Computed values

compound  symmetry  method  volume [Å³/atom]
SrIr2P2  P3221  SevenNet-l3i5 (machine-learned potential)  19.0